DFT results

crystal & space group & case & functional & remark & surface energy [J/m²] & measured \\
\hline
(100) tetragonal CaZrIr₂Al surface & I4̄m2 & 6.3 Å film & vdW-DF3-opt1 & doubtful: it includes the strain energy of another functional's geometry & 1.6 & - \\
CaAuAs & P-6m2 & (11-20) surface, 19.5 Å film & hybrid DFT (HSE06) & doubtful: it includes the strain energy of another functional's geometry & 0.8 & - \\
(001) orthorhombic UMoC₂ surface & Pnma & 16.5 Å film & HISS & doubtful: it includes the strain energy of another functional's geometry & 3.3 & - \\
ZrMoSi & Pnma & (100) surface, 10.4 Å film & DFT (r2SCAN) & - & 3.0 & - \\
(112̄0) rhombohedral Ba₂Pt₆GeAs surface & R3̄m & 10.0 Å film & hybrid DFT (HSE06) & doubtful: it includes the strain energy of another functional's geometry & 0.9 & - \\
(112̄0) rhombohedral PtFeO₂ surface & R3̄m & 8.3 Å film & r²SCAN+rVV10 & doubtful: it includes the strain energy of another functional's geometry & 1.5 & - \\
(100) tetragonal Y₃CBi surface & P4/mbm & 3.4 Å film & DFT (PBEsol) & - & 1.2 & - \\
CsRbBi2S4 & C2 & (100) surface, 19.6 Å film & PET-MAD-S 1.6 (machine-learned potential) & - & 0.2 & - \\
(112̄0) rhombohedral Ni₂Cu₄Al surface & R3m & 6.4 Å film & DFT (PBEsol) & - & 1.9 & - \\
(110) monoclinic K₂VBr₆ surface & C2/m & 11.7 Å film & WC & doubtful: it includes the strain energy of another functional's geometry & 0.0 & - \\
(110) cubic V₂MoMn surface & Fm3̄m & 8.3 Å film & hybrid DFT (HSE06) & doubtful: it includes the strain energy of another functional's geometry & 3.2 & - \\
MgCdHgS3 & Imm2 & (010) surface, 8.2 Å film & PET-OMat-S (machine-learned potential) & - & 0.3 & - \\
Ga-III & I4/mmm & (001) surface, 11.2 Å film & DFT (LDA) & - & 0.6 & Ga (Cmce): mean surface energy 0.767 J/m² (283 to 293 K) \\
(110) cubic SrCaSi surface & F4̄3m & 5.2 Å film & vdW-DF-C09 & doubtful: it includes the strain energy of another functional's geometry & 0.8 & - \\
(010) monoclinic Rb₂P₂MnS₆ surface & P2₁/c & 18.3 Å film & DFT (PBEsol) & - & 0.1 & - \\
(001) monoclinic FeNi₃P₂ surface & C2/c & 10.3 Å film & DFT (r2SCAN) & doubtful & 1.4 & - \\